DFT results

| Crystal | Case | Functional | Remark | Binding energy of the Mo 3d5/2 photoemission line (zero at the Fermi level, calibrated using one measured line) [eV] | E$_B$(Mo 3d5/2) − E$_B$(substrate Mo 3d5/2) [eV] |
|---|---|---|---|---|---|
| clean Mo(110) surface | surface Mo atom (bonded to 10 Mo, and to C of the adsorbate; level with the adsorbate-free surface's top heavy atom) beside the adsorbed product of the step C5H5* → C5H4* + H* (earlier: Cp is adsorbed alone), coverage = 0.89/nm2 | PBEsol ΔSCF on r2SCAN+rVV10 geometries | its lab check passed, but had no case like this; the product may have lower forms | 227.66 | -0.24 |